DFT results

| Formula | Symmetry | System | Theory | Remark | Substitution energy [eV] |
|---|---|---|---|---|---|
| Ba2Pt6GeAs | R-3m | P-for-As substitution (PAs), 1 in 4 | r2SCAN-L | doubtful: it includes the strain energy of another functional's geometry | -0.8 |
| Sc3Ge2 | R-3 | Ti-for-Sc substitution (TiSc) (13-fold site), 1 in 18 | DFT (PBEsol) | - | 0.5 |
| ZrTiSnS6 | - | Sb substituting for S (site 1 of 2) in a sheet, 1 in 24 | DFT-LDA | doubtful: it includes the strain energy of another functional's geometry | 1.6 |
| Zr5Sn3 | P63/mcm | Sb-for-Sn substitution (SbSn), 1 in 12 | PET-MAD-S 1.6 (machine-learned potential) | - | -0.5 |